DFT results

crystal	symmetry	system	method	remark	isotropic hyperfine coupling constant of ¹⁷⁷Hf [MHz]	¹⁷⁷Hf anisotropic hyperfine parameter b (A∥ = a + 2b) [MHz]
HfO2	Pca21	N on O's site next to Sr on Hf's site, charge 0, spin 1/2, on the O site with 3 Hf at a mean 2.10 Å, about C1 symmetry, nucleus: Hf with 6 O at 1.99 to 2.25 Å and 1 N at 2.16 Å, 2.16 Å from the atom with the most spin	PBEsol on HSE06 geometries	the electron may be partly the host's own; the isotropic part lacks core polarization	-12.4	-0.42